First-principles data

compound; space group; system; theory; result
thortveitite (scandium disilicate); -; (110) facet; RPBE; adsorption energy of H2O by RPBE -0.74 eV
C15 HfW2; Fd-3m; (311) surface, slab: large; RPBE; "adsorption energy of H2O by RPBE -0.76 eV; adsorption energy of NH3 by RPBE -1.16 eV; adsorption energy of H2O less that of NH3 by RPBE 0.396 eV"